Calculated properties

Task: estimate the DFT-r2SCAN result for PdSnGe (F-43m).
Answer: bulk modulus 100 GPa

Task: estimate the DFT-r2SCAN result for Zr6GeSb2 (P-62m).
Answer: bulk modulus 122 GPa

Q: What does DFT-r2SCAN give for ordered Ba2.5Sr0.5Mg2 (P4/mmm)?
A: The bulk modulus is 14 GPa.

Q: What does DFT-r2SCAN give for In2Pd2Y3 (Cmmm)?
A: The bulk modulus is 74 GPa.